r2SCAN meta-GGA predicts that monoclinic Ga3Mg9Ba (space group C2/m) has an electric field gradient (EFG) Vzz at barium nuclei of -3.35 ×10²¹ V/m², an EFG asymmetry parameter η at the Ba site of 0.06, a size of the Ba NMR quadrupolar coupling CQ of 19.1 MHz and a maximum barium nuclear quadrupole resonance (NQR) frequency of 9.55 MHz.